Calculated properties

* WSe2 [P63/mmc], Au migration by the interstitial mechanism, bulk 2H, charge +1: HSE06 (remark: r2SCAN's barrier changed by -0.12 eV from the smaller supercell to the larger, so it may not be converged in the cell's size) migration barrier within the (0 0 1) plane 0.41 eV
* Mg2SnS4 [Pnma], Li substitutional on Mg (Li_Mg), Wyckoff position 4c at (0.23, 0.25, 0.5), growth conditions giving the defect its lowest formation energy: r²SCAN with HSE06 band edges (remark: further charges may be stable) midgap formation energy 0.46 eV
* Bi3ScO6 [R-3], N substitutional on O (N_O), 18f site at (0.02, 0.17, 0.88): HSE06 (remark: further charges may be stable) (1-/1+) defect level above the top of the valence band 1.00 eV, (1-/1+) defect level below the bottom of the conduction band 2.47 eV
* ThCr2Si2-type LaCo2P2, (103) facet, terminated by Co over P: r2SCAN specific surface energy 1.13 J m⁻²